{"compound": "amorphous InGaZnO4 with a low mass density of 5.24 g cm⁻³", "system": "Zn atom (bonded to 4 O; to 3 O without the defect; 2.83 Å from the defect) at an O vacancy (charge +2; the missing O was bonded to 1 In, 1 Ga and 1 Zn; nearest metals Ga at 2.1 Å, In at 2.4 Å, Zn at 2.4 Å, Zn at 2.8 Å and In at 3.2 Å)", "method": "DFT (r2SCAN)", "remark": "such values missed their lab check; a learned potential made the glass", "C_Q(⁶⁷Zn) [MHz]": -32.6, "asymmetry η_Q of the quadrupole coupling tensor": 0.63}